DFT results

## ordered In0.5Ga0.5Se (P63mc, hexagonal), sheet, 3 layers
HSE06@PBE results
calculated energy gap: 1.4 eV